r²SCAN gives F on S's site next to interstitial H in 2H-MoS2 (space group P63/mmc) (2H polytype, at the measured lattice, charge 0) a Bader charge of S (one atom 3.6 Å from the defect's centre) of -0.63 e, a Bader charge of S (mean over 2 atoms 3.7 Å from the defect's centre) of -0.62 e, a Bader charge of Mo (one atom 4.1 Å from the defect's centre) of 1.24 e, a Bader charge of S (mean over 2 atoms 4.3 Å from the defect's centre) of -0.64 e, a Bader charge of S (mean over 2 atoms 4.4 Å from the defect's centre) of -0.61 e and a Bader charge of Mo (one atom 4.9 Å from the defect's centre) of 1.25 e.

r2SCAN on r2SCAN+rVV10 geometries gives an S atom (in SH; bonded to H, and to Si of the surface; donating an H bond to N) of reacted H2S (split into SH (on Si) and H (on N)) on pristine (0001) facet of β-phase Si3N4 (at a coverage of 0.67/nm²) (remark: the surface is metastable, as it has a lower form; other products may be lower) a Bader charge of S (ground state) of -0.87 e, a Bader charge of S (with the core hole, counting its charge) of -0.48 e and an adsorbate's gain of Bader electrons with the core hole (which overstates the charge transfer) of 0.34.